First-principles data

Ir(111) with fcc-site O at one-quarter-monolayer coverage in a (2×2) arrangement, band of the antisymmetric Ru-C stretch of CH bonded to two C and Ru (mixed with the symmetric Ir-C stretch of CH bonded to two C and Ir; skeletal bend at CH bonded to two C and Ru; 2 modes per cell) at the reacting site after the step RuCp2 → Ru(C5H5)* + C5H5*, A_cell = 1.0 nm² / r2SCAN+rVV10 (remark: such values missed their lab check in r2SCAN+rVV10; the product may have lower forms) / intensity-weighted band centre (harmonic) 357 cm-1 / harmonic frequency ω of the deuterated analog (D for H) 346 cm-1
amorphous InGaZnO4 with a surface OH density of 6.9 nm⁻², band of the umbrella of SiH3 bonded to O (mixed with the antisymmetric deformation of SiH3 bonded to O; one mode per cell) at the reacting site before the step O-H* + O-SiH3* → (O)2SiH2* + H2 (earlier: SiH3(NiPr2) binds at O-H and loses NiPr2 as HNiPr2), A_cell = 1.2 nm² / GGA-PBEsol (remark: such values missed their lab check in r2SCAN+rVV10; one small patch, and a learned potential made the glass) / harmonic vibrational wavenumber ν̃ 926 cm-1
OH-covered monoclinic HfO2(-111) (2.3 terminal OH nm⁻², 2.3 bridging OH nm⁻²), band of the bend of CH bonded to two C and Ru (the 5th highest in wavenumber of 6 such; 2 modes per cell) at the reacting site after the step O-H* + RuCp2 → O-Ru(C5H5)* + CpH, A_cell = 1.3 nm² / GGA-PBEsol (remark: such values missed their lab check in r2SCAN+rVV10; the product may have lower forms) / intensity-weighted band centre (harmonic) 897 cm-1
4H-SiC, S_C-N_i complex, 4H polytype, charge +1, C1 symmetry, local vibrational mode: the 2nd highest of 2 found about its light atoms / RPBE at r2SCAN's lattice (remark: may lie within the host's longitudinal optical band) / ω_harm 965 cm-1
bare Ge(100), with buckled dimers (p(2×2)), band of the Ge-Cl stretch of Cl bonded to Ge (one mode per cell) at the reacting site after the step MoO2Cl2 → MoO2Cl* + Cl*, 1.3 nm² cell / r2SCAN+rVV10 (remark: the product may have lower forms) / harmonic vibrational wavenumber ν̃ 376 cm-1
hydroxylated (101) face of α-cristobalite SiO2 with 4.9 OH nm⁻² present as single silanols, band of the umbrella of CH3 bonded to Si (3 modes per cell) at the reacting site after the step O-H* + SiMe3(NMe2) → O-SiMe3* + HNMe2, A_cell = 1.6 nm² / HSE06-D3(BJ) (remark: such values missed their lab check in r2SCAN+rVV10; the product may have lower forms) / intensity-weighted band centre (harmonic) 1273 cm-1
bare (110)-oriented Mo, band of the antisymmetric N-C stretch of CH3 bonded to N (mixed with the rock of CH3 bonded to N; one mode per cell) at the reacting site before the step NMe2* → MeN=CH2* + H* (earlier: NMe2 is adsorbed alone), A_cell = 1.1 nm² / rev-vdW-DF2 (remark: such values missed their lab check in r2SCAN+rVV10) / harmonic vibrational wavenumber ν̃ 1078 cm-1
GaAs(110) passivated with one OH group on every outermost Ga and one H atom on every outermost As, band of the O-H stretch of weakly hydrogen-bonded OH bonded to Ga (one mode per cell) at the reacting site after the step O-H* + MoO2Cl2 → O-MoO2Cl* + HCl, A_cell = 1.4 nm² / r2SCAN+rVV10 (remark: the product may have lower forms) / harmonic vibrational wavenumber ν̃ 3709 cm-1 / harmonic frequency ω of the deuterated analog (D for H) 2700 cm-1
otherwise H-saturated Si(110) surface, band of the antisymmetric deformation of SiH3 bonded to Ge (mixed with the antisymmetric deformation of SiH3 bonded to Si; 2 modes per cell) at the reacting site after the step Si2H6(g) → SiH3* + SiH3* (at two bonded surface atoms (bare Si and bare Ge)), A_cell = 1.3 nm² / r2SCAN+rVV10 (remark: the product may have lower forms) / intensity-weighted band centre (harmonic) 948 cm-1 / harmonic frequency ω of the deuterated analog (D for H) 678 cm-1
bare Ru(0001), loss peak (mostly the umbrella of CH3 bonded to Si) in the infrared difference spectrum (after less before, reacting groups only, field normal to the surface, 20 cm-1 line width) of the step Cl* + SiMe3* → SiMe3Cl (earlier: SiMe3Cl dissociates at its bond to Cl), 1.0 nm² cell / r2SCAN+rVV10 (remark: such values missed their lab check in r2SCAN+rVV10; the product may have lower forms) / harmonic vibrational wavenumber ν̃ 1238 cm-1
β-Si3N4(0001) with 6.0 NH2 and 6.0 NH per nm², band of the N-H stretch of weakly hydrogen-bonded NH bonded to Ru and Si (one mode per cell) at the reacting site after the step N-H* + RuCp2 → N-Ru(C5H5)* + CpH, 1.5 nm² cell / GGA-PBEsol (remark: such values missed their lab check in r2SCAN+rVV10; the product may have lower forms) / harmonic vibrational wavenumber ν̃ 3432 cm-1
Si0.5Ge0.5(100), with OH on each dimer's Si and H on its Ge, on alternate sides of the row, band of the O-H stretch of OH bonded to Si (3 modes per cell) at the reacting site before the step O-H* + SiMe3(NMe2) → O-SiMe3* + HNMe2, 1.2 nm² cell / rev-vdW-DF2 (remark: one random arrangement of the alloy) / intensity-weighted band centre (harmonic) 3664 cm-1
GaN(10-10) passivated with one NH2 group on every outermost Ga and one H atom on every outermost N, band of the N-H stretch of weakly hydrogen-bonded NH bonded to Ga and Si (one mode per cell) at the reacting site after the step N-H* + SiMe3(NMe2) → N-SiMe3* + HNMe2, A_cell = 1.0 nm² / r2SCAN+rVV10 (remark: the product may have lower forms) / harmonic vibrational wavenumber ν̃ 3413 cm-1 / harmonic frequency ω of the deuterated analog (D for H) 2492 cm-1
hydroxylated α-Al2O3(0001) with a bridging OH density of 15.3 nm⁻², band of the wag of CH2 bonded to two C (one mode per cell) at the reacting site after the step O-H* + Si(nPr)Cl3 → O-Si(nPr)Cl2* + HCl, A_cell = 1.4 nm² / rev-vdW-DF2 (remark: such values missed their lab check in r2SCAN+rVV10; the product may have lower forms) / harmonic vibrational wavenumber ν̃ 1330 cm-1
bare (111)-oriented Ag, band of the antisymmetric Ag-N stretch of N bonded to two Ag and two C (mixed with the torsion of CH3 bonded to N; skeletal bend at N bonded to two Ag and two C; one mode per cell) at the reacting site after the step SiMe3(NMe2) → SiMe3* + NMe2*, A_cell = 1.2 nm² / rev-vdW-DF2 (remark: such values missed their lab check in r2SCAN+rVV10; the product may have lower forms) / harmonic vibrational wavenumber ν̃ 339 cm-1
wurtzite AlN in P63mc, Sc on Al's site next to interstitial N, charge -3, Cs symmetry, local vibrational mode: the 2nd highest of 3, mostly of atoms other than the defect's N / r²SCAN / ω_harm 1065 cm-1 / harmonic vibrational frequency (72-site supercell, single k-point) 1050 cm-1 / localised-mode wavenumber in the harmonic approximation for ¹⁵N rather than ¹⁴N on the defect's N site 1062 cm-1 / harmonic vibrational wavenumber after ¹⁴N → ¹⁵N isotopic substitution of one N atom 2.32 Å from the defect's N 1036 cm-1
fluorinated hexagonal La2O3(0001), with 15.0 F per nm², band of the La-F stretch of F bonded to three La (mixed with the symmetric La-F stretch of F bonded to two La; antisymmetric La-F stretch of F bonded to three La; one mode per cell), 1.2 nm² cell / r2SCAN+rVV10 (remark: such values missed their lab check in r2SCAN+rVV10; one of several forms of this termination; less sure, as it couples to atoms that were held) / harmonic vibrational wavenumber ν̃ 358 cm-1
clean monoclinic ZrO2(-111) surface, band of the Zr-O stretch of O bonded to Mo and Zr (mixed with the Mo-O stretch of O bonded to Mo and three Zr; Mo-Cl stretch of Cl bonded to Mo; one mode per cell) at the reacting site after the step MoO2Cl2 → MoO2Cl* + Cl*, A_cell = 1.3 nm² / GGA-PBEsol (remark: such values missed their lab check in r2SCAN+rVV10; the product may have lower forms) / harmonic vibrational wavenumber ν̃ 471 cm-1
cubic Y2O3 in #206, Al_Y-Hf_Y complex, charge -1, C1 symmetry, local vibrational mode: the highest of 2 found about its light atoms, mainly a stretch of O-Al / RPBE at r2SCAN's lattice (remark: its lab check passed, but had no case like this) / ω_harm 703 cm-1
bare (110)-oriented W, band of the antisymmetric deformation of CH3 bonded to N (the higher in wavenumber of 2 such; 2 modes per cell) at the reacting site after the step SiMe3(NMe2) → SiMe3* + NMe2*, A_cell = 1.1 nm² / GGA-PBEsol (remark: such values missed their lab check in r2SCAN+rVV10; the product may have lower forms) / intensity-weighted band centre (harmonic) 1407 cm-1